Simulation summary

Ba2 Mn1 S5 Sc1 (No. 36); r2SCAN+rVV10; volume per atom: 24.6 Å3/atom